First-principles data

We ran MACE-MPA-0 (machine-learned potential) on Ni₄Ag₅Cu (P4/mmm) and found that its lowest q = 0 optical phonon frequency ν_opt (minus sign if imaginary) is 44.78 cm⁻¹. When FeAu₇ (Fm3̄m) is calculated with MACE-MPA-0 (machine-learned potential), the lowest q = 0 optical phonon frequency ν_opt (minus sign if imaginary) is 28.40 cm⁻¹. When TiTaMn₄ (F4̄3m) is calculated with SevenNet-0 (machine-learned potential), the lowest q = 0 optical phonon frequency ν_opt (minus sign if imaginary) is 75.56 cm⁻¹. We ran vdW-DF-cx on tetragonal CHN (I4mm) and found that its lowest q = 0 optical phonon frequency ν_opt (minus sign if imaginary) is 235.9 cm⁻¹. When Cs₂SnF₂Br₄ (C2/m) is calculated with SevenNet-0+D3(BJ) (machine-learned potential), the lowest q = 0 optical phonon frequency ν_opt (minus sign if imaginary) is -27.01 cm⁻¹. When ZrTe₂O₆ (P3̄m1) is calculated with SevenNet-l3i5+D3(BJ) (machine-learned potential), the lowest q = 0 optical phonon frequency ν_opt (minus sign if imaginary) is -111.6 cm⁻¹. We ran PBEsol on LaCuAuGe₂ (I4̄m2) and found that its lowest q = 0 optical phonon frequency ν_opt (minus sign if imaginary) is 26.09 cm⁻¹. We ran MACE-MPA-0 (machine-learned potential) on Hf₆GaAs₂ (P3) and found that its lowest q = 0 optical phonon frequency ν_opt (minus sign if imaginary) is 62.39 cm⁻¹. We ran PBEsol on ordered Sn₀.₅Si₂.₅N₄ (F4̄3m) and found that its lowest q = 0 optical phonon frequency ν_opt (minus sign if imaginary) is 220.8 cm⁻¹, its mean electronic dielectric constant ε∞ is 5.745, its mean long-wavelength refractive index is 2.397 and its birefringence (ne − no) is 0.000. When Co₇Pb (I4/mmm) is calculated with PBEsol, the lowest q = 0 optical phonon frequency ν_opt (minus sign if imaginary) is 85.85 cm⁻¹. We ran PBEsol0+SOC on K₂TiWN₄ (I4̄) and found that its lowest q = 0 optical phonon frequency ν_opt (minus sign if imaginary) is 79.15 cm⁻¹. When Nb4Mo3Ir2 (P-3m1) is calculated with PET-OMat-S (machine-learned potential), the lowest q = 0 optical phonon frequency ν_opt (minus sign if imaginary) is 81.29 cm⁻¹.